At the r2SCAN+rVV10 level, a surface O atom (bonded to Ir, and to C and Ir of the adsorbate; 0.8 Å above the adsorbate-free surface's top heavy atom) beside intact adsorbed (1,3-cyclohexadiene)(methylcyclopentadienyl)iridium on Ir(111) surface with a 1/4 ML (2×2) oxygen overlayer in fcc hollow sites (surface concentration Γ = 0.98 nm⁻²) (remark: partly dissociated, with a bond stretched by over 18%; a bond of the surface opens) shows a bond length O-Ir of 2.07 Å, a bond length O-C (to the adsorbate) of 1.45 Å and a bond length O-Ir (to the adsorbate) of 2.12 Å.